Computed values

underdense amorphous InGaZnO4 of density 5.53 g/cm³, Ga atom (bonded to 4 O at 1.82 to 1.89 Å), defect-free, quenched sample 5 | LAK on r2SCAN geometries (remark: such values missed their lab check; a learned potential made the glass) | C_Q(⁷¹Ga): 14.6 MHz